Computed values

| compound | symmetry | lab value | functional | remark | formation energy per atom [eV atom⁻¹] |
|---|---|---|---|---|---|
| AlCrIn2O6 | R3 | - | DFT (LDA) | - | -2.27 |
| Ti4Co3IrAs4 | P-43m | - | DFT-HSE06 | - | -0.88 |
| Ni12Co2Mn | C2/m | - | DFT-r2SCAN | - | -0.02 |
| Al3In2P3As2 | Cm | - | SevenNet-l3i5 (machine-learned potential) | - | -0.44 |
| InAu2Th | Fm-3m | - | DFT-HSE06 | doubtful: it includes the strain energy of another functional's geometry | -0.69 |
| SnSi8C | Cm | - | r²SCAN+SOC | doubtful: it includes the strain energy of another functional's geometry | 0.20 |
| B4AsP3 | P-43m | - | DFT-r2SCAN | - | -0.39 |
| Ni5Co3Cu3 | Cm | - | AM05 | doubtful: it includes the strain energy of another functional's geometry | 0.07 |
| Sn3AlAg12 | P4/mmm | - | r²SCAN+SOC | doubtful: it includes the strain energy of another functional's geometry | 0.03 |
| NiCdPd10 | C2/m | - | SevenNet-0 (machine-learned potential) | - | -0.06 |
| RbScGeCl6 | P312 | - | PET-OMat-S+D3(BJ) (machine-learned potential) | - | -1.95 |
| Pb3CuNb12 | Fm-3 | - | DFT-HSE06 | - | 0.07 |
| RhMnTe | F-43m | - | WC | doubtful: it includes the strain energy of another functional's geometry | -0.12 |
| Al4Pd2Sc3 | P-6 | - | TPSS | doubtful: it includes the strain energy of another functional's geometry | -0.72 |
| BaMg2S3 | Immm | - | MACE-MPA-0 (machine-learned potential) | - | -1.63 |
| Pd4Mo4WV7 | I4mm | - | DFT-HSE06 | - | -0.23 |
| NbTa2AsP2 | Amm2 | - | PET-MAD-S 1.6 (machine-learned potential) | - | -0.93 |
| Ti2Te3 | C2/m | - | PET-MAD-S 1.6 (machine-learned potential) | - | -0.84 |
| Sr3Ga4 | Immm | - | DFT-r2SCAN | - | -0.54 |
| Al2Ca3Ge4 | C2/m | - | PET-OMAD-S (machine-learned potential) | - | -0.54 |
| Ta4W3Mo4 | C2/m | - | SG4 | doubtful: it includes the strain energy of another functional's geometry | -0.09 |
| InAgSe2 | Pna21 | InAgSe2 (I-42d): formation enthalpy = -241.8 kJ/mol | DFT-HSE06 | - | -0.55 |
| RuTi2 | Cmcm | - | MS-B86bl | doubtful: it includes the strain energy of another functional's geometry | -0.56 |
| In8AuPd6 | R-3 | - | r²SCAN+SOC | doubtful: it includes the strain energy of another functional's geometry | -0.51 |
| MgS2 | Pa-3 | - | TPSS | doubtful: it includes the strain energy of another functional's geometry | -1.03 |
| Rh2SrO6 | P-31m | - | rev-vdW-DF2 | doubtful: it includes the strain energy of another functional's geometry | -1.38 |
| InGeTe3 | P-31m | - | HSE06+D3(BJ) | doubtful: it includes the strain energy of another functional's geometry | -0.23 |
| Sn4NiLa2 | Amm2 | - | MACE-MPA-0 (machine-learned potential) | - | -0.68 |
| Sn3AgAu3 | R-3 | - | r²SCAN+SOC | - | -0.06 |
| CdZn2Mg2Se4Te | Cm | - | DFT-r2SCAN | doubtful: it includes the strain energy of another functional's geometry | -0.95 |
| BiSc4TeS2 | Pmmm | - | vdW-DF-cx | doubtful: it includes the strain energy of another functional's geometry | -1.40 |
| Fe3MnB4 | Pc | - | MACE-MPA-0 (machine-learned potential) | - | -0.42 |